Computed values

aluminum nitride (P6_3mc, no. 186), WZ, [10-11] tension, other σij = 0 by DFT-r2SCAN => transverse strain perpendicular to the loading direction and to [-12-10] at 1% tensile strain -0.3 %, transverse strain perpendicular to the loading direction and to [-12-10] at 2.5% tensile strain -0.7 %, transverse strain perpendicular to the loading direction and to [-12-10] at 5% tensile strain -1.3 %, transverse strain perpendicular to the loading direction and to [-12-10] at 7.5% tensile strain -2.1 %, transverse strain perpendicular to the loading direction and to [-12-10] at 10% tensile strain -2.8 %, transverse strain perpendicular to the loading direction and to [-12-10] at 12.5% tensile strain -3.6 %
Rh3 adsorbed on the fluorinated α-Al2O3(0001) surface with 15.3 bridging F atoms per nm², most stable structure located, not reacted with the substrate by r2SCAN+rVV10 (remark: this method missed its lab check) => energy gain per atom on clustering of isolated adatoms (positive if clustering is favorable) 1.85 eV, dissociation energy for loss of one atom as an isolated adatom 3.07 eV, E_form per atom (vs. bulk metal) 3.74 eV, binding energy per atom relative to free atoms (positive = bound) 2.04 eV
P21/c monoclinic ZrO2 with cation-site Ga (12.5%) and anion-site F (6.25%), zero pressure, one Zr28Ga4O60F4 SQS by r2SCAN+rVV10 => ECN of Ga 5.1, mean Ga bond length 1.974 Å, ECN of Zr 6.5, mean Zr bond length 2.130 Å, ECN of O 3.3, mean O bond length 2.111 Å
CoSi (P213), neutral Co vacancy, removed Co referred to the pure element by RPBE on rescaled r2SCAN geometries (remark: not checked against measurements) => formation energy 1.38 eV
hydroxylated m-HfO2(-111) with terminal and bridging OH coverages of 2.3 and 2.3 nm⁻², surface O atom (bonded to 3 Hf; 2.0 Å below the surface's top heavy atom; one of 3 alike) by r2SCAN ΔSCF on r2SCAN+rVV10 geometries (remark: its lab check passed, but had no case like this) => oxygen 1s ionisation energy referred to the vacuum level and calibrated against one measured line 534.75 eV, O 1s core-level shift with respect to the substrate line -0.45 eV, initial-state term of ΔEB(O 1s) relative to the substrate line -0.62 eV, final-state relaxation term in BE(O 1s) − BE(substrate O 1s) 0.17 eV
H-terminated Ge(110), reaction Si3H8(g) + H* → SiH3* + Si2H6(g) (exchange with a surface group; the two bonds swap partners) at a surface Ge atom, 1.36 nm² slab cell by HSE06-D3(BJ)//r2SCAN+rVV10 (remark: not checked against measurements; a lower path may exist) => surface reaction barrier from the adsorbed reactant, E_act 2.16 eV, ETS − E(separated reactants) 1.64 eV, ΔE‡_rev (adsorbed products) 2.40 eV, max(Ej − Ei) over all states i and later states j of the reaction path, including the desorbed state 2.16 eV
Si0.5Ge0.5(100)-(2×1) surface, each dimer atom capped by one F, etch step (*Ge)SiF3 + HF(g) → *GeH + SiF4(g) (HF breaking the last Si-Ge back bond; once the site has reacted with 2 F2), initial bond lengths at one Si site: Si–F 1.56, 1.59, 1.59 Å, Si–Ge 2.36 Å, cell area 1.22 nm² by HSE06-D3(BJ)//r2SCAN+rVV10 (remark: r2SCAN+rVV10 missed its lab check on barriers; a higher saddle may lie on the way; one random arrangement of the alloy; other bonds change too; the saddle covers only a later part of the step; the saddle covers only part of the step) => barrier for the reverse step, starting from the adsorbed products 2.00 eV
substitutional K atom occupying the Li site at the (11-20) wall between 180° domains in R3c LiNbO3, on the Y wall with the defect in charge state 0 at (0.25, 0.25, 0.25) of the paraelectric parent's rhombohedral cell, one defect every 82 Å² of wall by LDA on r2SCAN+rVV10 geometries (remark: not checked against measurements) => energy barrier for the DW to step through the point defect, easy direction of motion 0.056 eV, domain-wall step barrier through the defect, harder direction 0.145 eV, ΔE_barrier for the DW to pass the defect, overall, easier direction 0.277 eV, highest overall energy barrier for domain-wall motion past the defect in the harder direction 0.280 eV, clean-wall barrier for an equal wall area 0.141 eV
the gas-phase dissociative electron attachment e⁻ + SO2Br → SOBr + O⁻ by B2GP-PLYP-D3(BJ)//ωB97X-D3(BJ) (remark: not checked against measurements) => 0 K thermochemical threshold energy 2.28 eV
the gas-phase protolysis SiHCl3 + (CH3)2NNH2 → SiHCl2NHN(CH3)2 + HCl by CCSD(T)//ωB97X-D3(BJ) => 298 K reaction enthalpy 11.8 kJ mol⁻¹
amorphous ternary oxide containing gallium and zinc in a mole ratio of 1 to 5, O atom (bonded to 3 Zn; 3.96 Å from the defect) at interstitial H (charge -1; as H on metal; nearest metals Ga at 1.6 Å, Zn at 2.0 Å, Zn at 2.8 Å, Zn at 2.9 Å and Zn at 3.1 Å) by DFT-r2SCAN (remark: such values missed their lab check; a learned potential made the glass; usually not the lowest form at this charge; includes a lasting rearrangement of the glass) => ¹⁷O QCC (C_Q) 4.45 MHz, ηQ 0.53
low-density a-InGaZnO4 (ρ = 5.24 g/cm³), O atom (bonded to 1 In and 2 Zn; 3.70 Å from the defect) at an O vacancy (charge 0; the missing O was bonded to 1 In and 3 Zn; nearest metals Zn at 1.8 Å, In at 1.9 Å, Zn at 2.3 Å and Zn at 2.7 Å) by DFT-r2SCAN (remark: not checked against measurements; a learned potential made the glass; with the core hole its sign may differ) => O 1s BE shift (initial state only) vs. mean O BE of the defect-free film -0.38 eV, O 1s binding energy shift in the initial-state approximation, relative to the same atom without the defect 0.19 eV
CuAu-type InGaAs2, interstitial boron, alloy with ordered site occupancies, in the most stable geometry found along its diffusion pathway by DFT-HSE06 (remark: not checked against measurements) => minimum principal component of the elastic dipole tensor, charge state +1, Fermi level at the valence band maximum (positive for expansion) -0.3 eV, elastic dipole tensor, middle principal component, q = +1, EF at VBM, positive if the defect expands the lattice 6.7 eV, most positive principal value of the elastic dipole tensor for charge state +1, Fermi level pinned at the VBM (positive for an expansive defect) 16.2 eV
Ga2O3 in the amorphous phase, Ga atom (bonded to 5 O; 2.37 Å from the defect) at an O vacancy (charge +2; the missing O was bonded to 3 Ga; nearest metals Ga at 1.8 Å, Ga at 2.2 Å, Ga at 2.4 Å, Ga at 2.4 Å and Ga at 3.2 Å) by HSE06 on r2SCAN geometries (remark: such values missed their lab check; a learned potential made the glass; includes a lasting rearrangement of the glass) => quadrupole interaction constant C_Q of the ⁷¹Ga nucleus 24.0 MHz
isolated Tc⁰–Tc⁰ atom pair, lowest electronic state found, unrestricted calculation by scalar-relativistic PBE0 (remark: unlike r2SCAN's) => net number of unpaired electrons at 0.45 Å 2, net number of unpaired electrons at 1.1 Å 2
the reaction Ru(acac)3* + H* → Ru(acac)2* + Hacac* on Ru/Si-terminated CsCl-type RuSi(110), Hacac: acetylacetone (enol), acac: acetylacetonate by RPBE//rev-vdW-DF2 (remark: the path may rise further; only an estimate, as no saddle converged) => Ea relative to separately adsorbed reactants 0.53 eV
IrAl (Pm-3m), free-standing 0.85 nm thick (110) film, 4 atomic layers, 300 K, current along [1-10] by PBEsol on rescaled r2SCAN geometries (remark: not checked against measurements) => ballistic conductance per unit width at E − EF = -0.2 eV 7.44 G₀/nm, ballistic conductance per unit width at E − EF = -0.1 eV 6.87 G₀/nm, ballistic conductance per unit width at E − EF = +0.1 eV 6.13 G₀/nm, ballistic conductance per unit width at E − EF = +0.2 eV 5.64 G₀/nm
bare Ru(0001), C atom (in C10H9Ru; bonded to 2 C and Ru, and to 3 Ru of the surface) of the adsorbed product of the step RuCp2 → C10H9Ru* + H* (RuCp2 dissociates at a C-H bond of a ring), coverage 0.99 per nm² by r2SCAN ΔSCF on r2SCAN+rVV10 geometries (remark: not checked against measurements; the product may have lower forms) => binding-energy shift ΔEB of the C 1s level from that of C bound to H, 2 C and Ru in gaseous Cp2Ru after addition of the adsorbate-free surface's work function φ -0.45 eV, initial-state part of the C 1s shift (relative to C bonded to H, 2 C and Ru in gaseous RuCp2, after adding the adsorbate-free surface's work function) 2.30 eV, final-state (screening) part of the C 1s shift (relative to C bonded to H, 2 C and Ru in gaseous RuCp2, after adding the adsorbate-free surface's work function) -2.75 eV
amorphous Si3N4 surface with 4.3 NH2 nm⁻² and 4.3 NH nm⁻², reaction N-H* + Hf(NMe2)4 → N-Hf(NMe2)3* + HNMe2 (Hf(NMe2)4 = tetrakis(dimethylamido)hafnium) at a full inhibitor layer of acetic acid (bound by AcOH + NH2* → C2H3O2* + NH3; 4.3 per nm²), lateral cell area: 1.16 nm² by optB88-vdW//r2SCAN+rVV10 (remark: not checked against measurements; its edge-sharing tetrahedra may be unusually reactive; one patch of a glass that a learned potential made; the slab has a lower form) => energy of the transition state with respect to the separated reactants 0.24 eV, ETS − EIS, with the adsorbed state as initial state (IS) 1.33 eV, shift of the transition-state energy by the inhibitor, inhibited less uninhibited surface, each at its best site 1.18 eV, reaction energy before product desorption, relative to the separated reactants -0.13 eV, overall reaction energy, separated reactants to separated products -0.29 eV
clean (110) surface of NiAl, Mo atom (bonded to 2 O and 2 Cl, and to Ni of the surface) of intact adsorbed MoO2Cl2, θ = 1.08 nm⁻² by RPBE ΔSCF on r2SCAN+rVV10 geometries (remark: not checked against measurements; less sure for a transition metal in a compound) => chemical shift of the molybdenum 3d5/2 binding energy relative to Mo with 2 O and 2 Cl neighbours in MoO2Cl2 vapour, with the surface's pre-adsorption work function added -5.43 eV
a-InGaZnO (In:Ga:Zn = 2:3:1) with one O atom replaced by F, where the host O had one 1.87 Å bond to Ga and two bonds to In of 2.12 and 2.14 Å by HSE06 (relaxed in HSE06) (remark: a learned potential made the glass; not checked against measurements; one site in one model) => O vacancy filling energy relative to ½F2 (q = 0 empty, q = +1 filled, EF at the CBM, negative if exothermic) -4.07 eV, O vacancy filling energy relative to ½F2 (q = +2 empty, q = +1 filled, EF at the CBM, negative if exothermic) -4.39 eV
HZO (Pc, no. 7), oxygen self-interstitial next to interstitial hydrogen, polar orthorhombic phase, Hf and Zr in alternate (001) planes, charge -3, atom: O with 3 Zr at 2.06 to 2.83 Å, 1 Hf at 2.08 Å and 5 O at 2.31 to 2.61 Å, part of the defect by HSE06 ΔSCF on r2SCAN geometries (remark: such values missed their lab check) => O 1s BE shift referenced to the mean over O sites in the pristine host -1.18 eV
clean (111) surface of iridium, Ru atom (bonded to 6 C, and to 3 Ir of the surface) of intact adsorbed RuCp2, θ = 0.98 nm⁻² by r2SCAN+rVV10 (remark: partly dissociated, with a bond stretched by over 18%; at best metastable, as a reacted form is lower) => minimum bond distance r_min(Ru–C) 2.15 Å, longest Ru–C bond 2.25 Å, shortest Ru–Ir_surf bond distance 2.60 Å, length of the longest bond from ruthenium to surface iridium 2.67 Å, vertical position with respect to the top non-H surface atom prior to adsorption 2.2 Å
bare copper(111), reaction Hf(NEtMe)4 → C12H31HfN4* + H* (by C-H scission; Hf(NEtMe)4 = tetrakis(ethylmethylamido)hafnium) at a full inhibitor layer of butylphosphonic acid (bound by BuPO3H2 → PC4H10O3* + ½ H2; 5.4 per nm²), lateral cell area: 1.48 nm² by r2SCAN+rVV10 (remark: not checked against measurements; a surface atom is drawn up, over an unknown barrier; from a constrained structure, not a true saddle) => energy of the transition state with respect to the separated reactants 3.59 eV, ETS − EIS, with the adsorbed state as initial state (IS) 4.19 eV, shift of the transition-state energy by the inhibitor, inhibited less uninhibited surface, each at its best site 4.92 eV